{"compound": "Zr4S7Se", "space_group": "R3m", "method": "PBE", "calculated minimum direct energy gap [eV]": 0.387}